Calculated properties

Q: What does PBEsol give for CdO$_3$Zn$_2$(010) [Imm2] (film 5.0 angstroms in thickness)?
A: The surface energy is 0.99 J/m².